Within r²SCAN+U, GdCuW2O8 (space group P2/c) (remark: the magnetic order is undecided) is found to have a magnetic moment of 0.00 μB per atom. Within DFT-r2SCAN, tetragonal BiUSe (space group P4/nmm, No. 129) (remark: the magnetic order is undecided) is found to have a magnetic moment of 0.98 μB per atom. Within r²SCAN+rVV10, tetragonal RbHgCl$_3$ (space group P4/mmm, No. 123) is found to have a magnetic moment of 0.00 μB per atom. Within DFT-PBE, tetragonal Pd$_5$Au$_2$Tl (space group P4/mmm, No. 123) is found to have a magnetic moment of 0.00 μB per atom. Within DFT-PBE, orthorhombic Ag$_5$PS$_4$Cl$_2$ (space group Amm2, No. 38) is found to have a magnetic moment of 0.00 μB per atom. Within r²SCAN+rVV10, Cs3Li2Tl3Br12 (space group P-4m2) is found to have a magnetic moment of 0.00 μB per atom. orthorhombic KMo$_2$Br$_7$ (space group Cmcm, No. 63) was studied in r²SCAN+rVV10, where its magnetic moment equals 0.00 μB per atom. NbCo2B (space group P21/c) was studied in DFT-r2SCAN, where its magnetic moment equals 0.00 μB per atom. cubic Rb$_2$LiTlF$_6$ (space group Fm$\bar{3}$m, No. 225) was studied in PBE0, where its magnetic moment equals 0.00 μB per atom. tetragonal Mn$_2$CrO$_6$ (space group P4$_2$/mnm, No. 136) was studied in r²SCAN+rVV10, where its magnetic moment equals 0.00 μB per atom. orthorhombic LiFePt$_2$ (space group Cmmm, No. 65) was studied in DFT-r2SCAN, where its magnetic moment equals 0.00 μB per atom. Within DFT-r2SCAN, monoclinic NaFeSiF$_7$ (space group C2/m, No. 12) (remark: the magnetic order is undecided) is found to have a magnetic moment of 0.00 μB per atom.